ordered WGe₀.₅Si₁.₅ [Cm, no. 8], (001) biaxial strain, ε = -2.4% | AM05 | density of electronic states g(E) within roughly 0.2 eV on either side of the Fermi level: 0.119 states/eV per atom
NaFeAs [P4/nmm, no. 129], uniaxial [001] strain of +2% | PBE (remark: doubtful) | density of electronic states g(E) within roughly 0.2 eV on either side of the Fermi level: 0.515 states/eV per atom | energy difference ΔE with respect to the unstrained lattice: 0.739 meV per atom | tension-positive uniaxial stress: 0.766 GPa
ordered Sn₀.₂₅Ge₀.₃₇₅Si₀.₃₇₅ [R3m, no. 160] | SCAN (remark: doubtful) | density of electronic states g(E) within roughly 0.2 eV on either side of the Fermi level: 0.022 states/eV per atom
Ru, (0001) biaxial strain, ε = -1% | PBEsol | density of electronic states g(E) within roughly 0.2 eV on either side of the Fermi level: 0.779 states/eV per atom | average vF: 6.713 10⁵ m/s | energy difference ΔE with respect to the unstrained lattice: 6.560 meV per atom | direction-averaged in-plane stress σip (positive for tension): -7.741 GPa
eta-Cu₂In, pressurized to 10 GPa | PBEsol+SOC | density of electronic states g(E) within roughly 0.2 eV on either side of the Fermi level: 0.169 states/eV per atom
delta′-LiAl₃, uniaxial [111] strain of +1.5% | PBE | density of electronic states g(E) within roughly 0.2 eV on either side of the Fermi level: 0.317 states/eV per atom | average vF: 11.86 10⁵ m/s
TaMoN₂ [P6̄m2, no. 187] | revPBE | density of electronic states g(E) within roughly 0.2 eV on either side of the Fermi level: 0.406 states/eV per atom
double perovskite Ba₂LiOsO₆, (111) biaxial strain, ε = -0.75% | PBEsol | density of electronic states g(E) within roughly 0.2 eV on either side of the Fermi level: 0.493 states/eV per atom
MnFePtNi [Pmmm, no. 47], uniaxial [100] strain of +2.4% | WC | density of electronic states g(E) within roughly 0.2 eV on either side of the Fermi level: 1.189 states/eV per atom | near-EF spin polarization: -22.21 % | maximum site-projected spin moment: 3.217 μB
MnAlSn [P4/nmm] | LDA | density of electronic states g(E) within roughly 0.2 eV on either side of the Fermi level: 0.697 states/eV per atom | near-EF spin polarization: -54.32 % | maximum site-projected spin moment: 1.726 μB
SrCoSi2 [I4/mmm], at 4 GPa | LAK | density of electronic states g(E) within roughly 0.2 eV on either side of the Fermi level: 0.399 states/eV per atom
hcp Pd | PBEsol | density of electronic states g(E) within roughly 0.2 eV on either side of the Fermi level: 2.356 states/eV per atom | average vF: 2.487 10⁵ m/s
RbNbF3 [Pm-3m], +2.4% uniaxial strain along [110] | r2SCAN | density of electronic states g(E) within roughly 0.2 eV on either side of the Fermi level: 1.207 states/eV per atom
beta-MoGe₂ | MS2 | density of electronic states g(E) within roughly 0.2 eV on either side of the Fermi level: 0.162 states/eV per atom | average vF: 4.009 10⁵ m/s
ScNiO₃ [P4mm, no. 99] | r2SCAN | density of electronic states g(E) within roughly 0.2 eV on either side of the Fermi level: 0.281 states/eV per atom
Ta3NbCN3 [Cm], at 12 GPa | LDA | density of electronic states g(E) within roughly 0.2 eV on either side of the Fermi level: 0.316 states/eV per atom
L12 NbRu₃, -2.4% biaxial (001) strain at constant perpendicular cell length | PBE+D3(BJ) | density of electronic states g(E) within roughly 0.2 eV on either side of the Fermi level: 1.028 states/eV per atom | average vF: 5.182 10⁵ m/s | energy difference ΔE with respect to the unstrained lattice: 34.95 meV per atom | direction-averaged in-plane stress σip (positive for tension): -17.34 GPa
IrAgCd₄Al₂ [R3m, no. 160] | LDA | density of electronic states g(E) within roughly 0.2 eV on either side of the Fermi level: 0.371 states/eV per atom
alpha-MnTe | AM05 (remark: doubtful) | density of electronic states g(E) within roughly 0.2 eV on either side of the Fermi level: 0.180 states/eV per atom
IrCu₆Al [R3̄m, no. 166], (0001) biaxial strain, ε = -3% | r2SCAN | density of electronic states g(E) within roughly 0.2 eV on either side of the Fermi level: 0.474 states/eV per atom | energy difference ΔE with respect to the unstrained lattice: 24.99 meV per atom | direction-averaged in-plane stress σip (positive for tension): -11.04 GPa
Li₂NbBiSe₆ [R3̄, no. 148], pressurized to 1.5 GPa | r2SCAN | density of electronic states g(E) within roughly 0.2 eV on either side of the Fermi level: 0.539 states/eV per atom
1T-RhTe2 [P-3m1] | PBE+rVV10L | density of electronic states g(E) within roughly 0.2 eV on either side of the Fermi level: 0.554 states/eV per atom | average vF: 6.216 10⁵ m/s
PtAl2 [I4/mmm], -3% biaxial strain in the (001) plane, other dimensions held | PBEsol | density of electronic states g(E) within roughly 0.2 eV on either side of the Fermi level: 0.228 states/eV per atom | average vF: 9.473 10⁵ m/s
LuYOsMg [F-43m], +1.6% uniaxial strain along [110], other dimensions held | PBEsol | density of electronic states g(E) within roughly 0.2 eV on either side of the Fermi level: 0.600 states/eV per atom | average vF: 4.548 10⁵ m/s | energy difference ΔE with respect to the unstrained lattice: 2.125 meV per atom | tension-positive uniaxial stress: 2.135 GPa
TiMoCoAl [Pmmm, no. 47] | r2SCAN | density of electronic states g(E) within roughly 0.2 eV on either side of the Fermi level: 1.066 states/eV per atom | average vF: 3.063 10⁵ m/s
Si₂Al₃ [Immm, no. 71] | PBEsol | density of electronic states g(E) within roughly 0.2 eV on either side of the Fermi level: 0.417 states/eV per atom
Ge3Sn [P-4m2] | LDA (remark: doubtful) | density of electronic states g(E) within roughly 0.2 eV on either side of the Fermi level: 0.052 states/eV per atom
MoAl [Cmmm, no. 65] | r2SCAN | density of electronic states g(E) within roughly 0.2 eV on either side of the Fermi level: 0.514 states/eV per atom | average vF: 6.572 10⁵ m/s
Co₂PdSi₆ [P3̄m1, no. 164], fixed Co₂NiSi₆ cell | PBE | density of electronic states g(E) within roughly 0.2 eV on either side of the Fermi level: 0.232 states/eV per atom
Pb₂CuWS₆ [I4/m, no. 87] | PBE | density of electronic states g(E) within roughly 0.2 eV on either side of the Fermi level: 0.569 states/eV per atom
ordered Zr₀.₇₅Ti₀.₂₅Si [Pm, no. 6] | r2SCAN | density of electronic states g(E) within roughly 0.2 eV on either side of the Fermi level: 0.256 states/eV per atom
PdIn [Pm3̄m, no. 221] | WC | density of electronic states g(E) within roughly 0.2 eV on either side of the Fermi level: 0.357 states/eV per atom